Calculated properties

Crystal & Symmetry & Functional & Result \\
\hline
Pt$_7$Cu & Fm$\bar{3}$m & the bands' velocities (r2SCAN, with PBEsol's spin-orbit correction) & ω$_p$ (r2SCAN + SOC correction, if any) 6.12 eV \\
CuNb$_2$Te$_4$ & Pm & r2SCAN with spin-orbit coupling & mean spin-splitting energy ⟨ΔE⟩ at E$_F$ (r²SCAN) 33 meV \\